CsRbSnCl$_6$ [R-3m, No. 166], 2 + 2 superlattice
functional: DFT-PBE
remark: doubtful
orientationally averaged effective hole mass (harmonic average): 1.970 mₑ

Pd2Fe2CoPtNi2 [Pmmm], 1 + 1 superlattice
functional: DFT-PBE
D(E) averaged from about 0.4 eV below to about 0.4 eV above E$_F$: 0.888 states/eV per atom
degree of spin polarisation around E$_F$: -56.56 %
maximum spin magnetic moment on a single atom: 3.104 μ_B

Ag [Fm-3m, No. 225]
functional: PW91
remark: doubtful
D(E) averaged from about 0.4 eV below to about 0.4 eV above E$_F$: 0.267 states/eV per atom

SnO2, sheet, two layers, parallel, O over a deeper O
functional: PBE+D3(BJ)
ionization energy: 8.29 eV